Simulation summary

| Formula | Symmetry | System | Theory | Remark | Result |
|---|---|---|---|---|---|
| Cs2GeHgSe4 | I-42m | [110] axis strained uniaxially by -1.2% | PBEsol | - | volume 31.5 Å³/atom |
| GaIr | P63/mmc | - | WC | without LO-TO splitting | top optical phonon 334 cm-1 |